r2SCAN + T-matrix and Boltzmann transport run on 4H-SiC, Au dopant on a C site, 4H polytype, C(h) site, q = +1, no phonon-carrier scattering, defect concentration 1×10²⁰ cm⁻³, T = 300 K, RTA (remark: this method missed its lab check on dopants that give free carriers; the defect's scattering is probably a little low) finished: frequency below which phonons contribute 50% of κL = 6.8 THz, phonon mean free path Λ corresponding to a normalized cumulative thermal conductivity of 50% = 56 nm
HSE06 (partly with r2SCAN force constants) + T-matrix and Boltzmann transport run on w-AlN, Li dopant on an Al site, charge state -2, free-carrier scattering neglected, defect concentration 1 × 10²⁰ cm⁻³, T = 300 K, RTA (remark: the same calculation in r2SCAN missed its lab check on dopants that give free carriers; the defect's scattering is probably a little low) finished: frequency below which phonons contribute 50% of κL = 4.1 THz, phonon mean free path Λ corresponding to a normalized cumulative thermal conductivity of 50% = 420 nm